Calculated properties

BaAg2InSe4 [I-42m]
functional: DFT-PBEsol
bulk modulus K: 47 GPa

La2Pd2Au3 [C2/m]
functional: PET-OMAD-S (machine-learned potential)
bulk modulus K: 99 GPa

SrPdBi2O6 [R3]
functional: MACE-MPA-0 (machine-learned potential)
remark: doubtful: the cell is unstable against strain in DFT
bulk modulus K: 93 GPa

Mg2Ru3O8 [C2/m]
functional: MACE-MPA-0 (machine-learned potential)
remark: doubtful: the cell is unstable against strain in DFT
bulk modulus K: 108 GPa

HfTa2W8 [C2/m]
functional: DFT-PBEsol
bulk modulus K: 273 GPa

In3Ga2Sb2As3 [Cm]
functional: MACE-MPA-0 (machine-learned potential)
bulk modulus K: 47 GPa

Pt3ZrO [Pm-3m]
functional: DFT-PBEsol
bulk modulus K: 202 GPa

FeCo4Ga [C2/m]
functional: MACE-MPA-0 (machine-learned potential)
bulk modulus K: 188 GPa

Cs3SO4H [P-43m]
functional: DFT-HSE06
bulk modulus K: 19 GPa

CoPtNiGa [P4/nmm]
functional: MACE-MPA-0 (machine-learned potential)
bulk modulus K: 183 GPa

BeCd6S7 [R3]
functional: DFT-r2SCAN
bulk modulus K: 65 GPa

CaCuAs [P-6m2]
functional: DFT (LDA)
bulk modulus K: 77 GPa